[r²SCAN+rVV10] bilayer of SnSSe (S-Sn-Se from the bottom) sliding from AbC AbC to AbC BcA stacking, atomic planes listed from the bottom, A/B/C for anions and a/b/c for cations (remark: not checked against measurements): magnitude of the electrostatic potential difference between the vacua on either side of a lone SnSSe layer on this lattice = 0.301 V, electrostatic potential step change (top − bottom, in vacuum) = 49.2 mV, switchable 2D polarisation (half the magnitude of the change in vertical dipole per unit area) = 0.218 pC/m, interlayer binding energy for AbC AbC stacking = 15.90 meV/Å^2, interlayer sliding barrier out of the AbC AbC stacking = 22.73 meV per unit cell, sliding barrier per area out of AbC AbC stacking = 1.880 meV/Å^2